Crystal; Space group; Method; Stiffness matrix element C33 [GPa]; Stiffness matrix element C44 [GPa]; VRH Poisson's ratio; Empirical Vickers hardness estimate [GPa]; Polycrystalline longitudinal sound velocity [km s⁻¹]; Aggregate shear-wave velocity V_S [km s⁻¹]
Sn3Ge4; R-3m, #166; PBEsol; 105.7; 28.07; 0.260; 4.644; 4.142; 2.361